{"formula": "Heusler Co₂MnGa", "sg": "Fm3̄m, No. 225", "xc": "r²SCAN", "⟨vF⟩ [10⁵ m/s]": 2.327, "shear modulus (VRH average) [GPa]": 100.7, "aggregate Young's modulus Y (VRH) [GPa]": 255.7, "largest local magnetic moment (spin contribution) [Bohr magnetons]": 3.039, "total energy with respect to the P4/mmm structure (form 1) [meV atom⁻¹]": -53.90, "Poisson's ratio from the Hill-averaged bulk and shear moduli": 0.269, "lab value": "ordered moment = 3 μB (L21, for Mn)"}
{"formula": "HfTi2Cr2N5", "sg": "R3m", "case": "-3.6% biaxial strain in the (10-10) plane, other dimensions held", "xc": "r²SCAN", "density of states N(E) averaged over approximately EF ± 0.2 eV [states/eV per atom]": 0.268, "near-EF spin polarization [%]": -26.95, "largest local magnetic moment (spin contribution) [Bohr magnetons]": 2.260, "mean biaxial stress (tension positive) [GPa]": -27.98}
{"formula": "L12 FePd₃", "case": "-0.8% uniaxial strain parallel to [110]", "xc": "PET-OMat-S (machine-learned potential)", "mean atomic volume [Å3/atom]": 15}
{"formula": "CaGaAsO", "sg": "P6₃mc, No. 186", "case": "shear strain of +0.75% between the [0001] and [11̄00] directions", "xc": "SevenNet-l3i5 (machine-learned potential)", "E_strain [meV atom⁻¹]": 0.076, "τ_shear [GPa]": 0.170}
{"formula": "CeBiTe", "sg": "P4/nmm", "case": "-1.5% biaxial strain in the (100) plane", "xc": "HSE", "magnetic moment per atom [μB per atom]": 0.3}
{"formula": "CoNi3Cu4", "sg": "R3m", "xc": "EAM (force field)", "bulk modulus B [GPa]": 141}
{"formula": "Ta₅Nb₃N₆", "sg": "C2/m, No. 12", "xc": "r²SCAN", "ΘD (elastic) [K]": 528.3}
{"formula": "Heusler NbCo₂Al", "sg": "Fm3̄m, No. 225", "case": "external pressure of 2 GPa", "xc": "HSE", "magnetic moment per atom [μB per atom]": 0.5, "lab value": "NbCo2Al (L2_1, Fm-3m) at ambient pressure: saturation moment per atom = 0.338 μB"}